First-principles data

With GGA-PBEsol, we obtain for tungsten replacing tin (WSn) in RuSn₂ (space group I4/mcm) (25% W substitution) a DOS within ~0.4 eV of EF of 0.603 states/eV per atom.
With HSE, we obtain for the (010) surface of Ba2CN2Br2 (space group C2/m) (6.9 Å film) a computed energy band gap of 3.84 eV.
With HSE, we obtain for a thin (100)-oriented layer of Y₅P₄S (approx. thickness: 9 Å, orientation: {310} (parent cubic basis), substitution: In for outermost Y) a computed energy band gap of 0.00 eV.
Calculations on Ti₄RuFe₃(110) surface (space group P4/mmm) (8.4 Å thin film) with HSE yield a work function of 4.62 eV.
With r²SCAN, we obtain for Au₄Ga₃ (space group Fmm2) a DOS within ~0.4 eV of EF of 0.360 states/eV per atom.
With r²SCAN, we obtain for Li substituting for Zn in Zr2Cu2Zn (space group P4/mbm) (1 in 6) an energy of substitution of 1.07 eV.
With r²SCAN, we obtain for L12 VCo₃(111) surface (10.0 Å thin film) (remark: doubtful) a DOS within ~0.2 eV of EF of 0.639 states/eV per atom, a DOS spin polarization near EF of -77.39 % and a maximum local spin moment of 1.756 μB.
Calculations on the (110) surface of Cd4SnS5 (space group I4/mmm) (10.9 Å film) with SOGGA yield a DOS within ~0.2 eV of EF of 0.096 states/eV per atom.
Calculations on La₂NiAgZn(010) surface (space group P2₁/m) (4.5 Å thin film) with HISS+SOC yield a DOS within ~0.2 eV of EF of 0.604 states/eV per atom.
Calculations on the (100) surface of SrPtAl2Si (space group I4mm) (10.5 Å film) with GGA-PBEsol yield a work function of 3.93 eV.
Calculations on lead replacing nickel (PbNi) in B20 nickel monosilicide (25% Pb substitution) with HSEsol yield a DOS within ~0.4 eV of EF of 0.383 states/eV per atom.
Calculations on a neutral vacant ruthenium site (VRu) (next to 6 Hf and 6 Ru) in HfWRuC (space group P6̄m2) (supercell of 32 atoms) with r²SCAN yield a DOS within ~0.4 eV of EF of 0.531 states/eV per atom.
With GGA-PBEsol, we obtain for a (11-20) film of ScAuIn (about 9 Å thick, with Mg for the outermost In) (remark: doubtful) a DOS within ~0.2 eV of EF of 0.927 states/eV per atom.
With DFT-LDA, we obtain for Sc₈AgGa₂(110) surface (space group C2/m) (8.9 Å thin film) (remark: doubtful: it includes the strain energy of another functional's geometry) a surface energy γ of 1.52 J/m^2.
With MS-B86bl, we obtain for O substituting for N (site 3 of 3) in Ga4Al2N5P (space group R3) (1 in 10) (remark: doubtful: it includes the strain energy of another functional's geometry) an energy of substitution of -0.87 eV.
With GGA-PBEsol, we obtain for neutral lithium at an interstitial site (Liᵢ) in Sr₃FeN₃ (space group P6₃/m) (supercell of 28 atoms) a DOS within ~0.4 eV of EF of 0.472 states/eV per atom, a net μ_spin per cell of 0.007 μB and a maximum local spin moment of 1.409 μB.